compound  case  theory  remark  mean O 1s core-level binding-energy shift in the initial-state approximation for the 3 sites bonded to 3 In, with respect to the mean of all O sites [eV]  average initial-state chemical shift in O 1s binding energy for the 3 atoms coordinated to 3 In and 1 Zn, with respect to the mean over all oxygen atoms [eV]  average initial-state chemical shift in O 1s binding energy for the 8 atoms coordinated to 1 In and 2 Ga, with respect to the mean over all oxygen atoms [eV]  site-averaged initial-state O 1s core-electron binding energy (CEBE) shift in the 1 In + 1 Ga + 1 Zn coordination environment (18 sites, zero at the mean of all O) [eV]  site-averaged initial-state O 1s core-electron binding energy (CEBE) shift in the 1 In + 1 Ga + 2 Zn coordination environment (7 sites, zero at the mean of all O) [eV]  average initial-state chemical shift in O 1s binding energy for the 3 atoms coordinated to 1 In and 2 Zn, with respect to the mean over all oxygen atoms [eV]
a-InGaZnO4 (low density, 4.75 g/cc)  96 O atoms, defect-free, quenched sample 8  r2SCAN  not checked against measurements; a learned potential made the glass  -0.30  0.18  0.19  -0.06  0.14  -0.46